Task: estimate the a mean-field microkinetic model on r2SCAN+rVV10//rev-vdW-DF2 (worse than guessing on published processes) result for thermal ALD of Ir on Ir(111) from Ir(MeCp)(cod), then CH3OH (doses: 10 Pa for 2 s then 100 Pa for 10 s, with 5 s purges, cod: 1,5-cyclooctadiene) (remark: this model missed its lab check; the model has no sink for the precursor's carbon, so any that stays limits growth; no growth of Ir, with solid C favoured; that may be false, as this functional puts deposition too far uphill).
Answer: net growth per cycle (GPC) of Ir at 100 °C 0.00 atoms/nm², net growth per cycle (GPC) of Ir at 200 °C 0.00 atoms/nm², net growth per cycle (GPC) of Ir at 300 °C 0.00 atoms/nm² and net growth per cycle (GPC) of Ir at 400 °C 0.00 atoms/nm²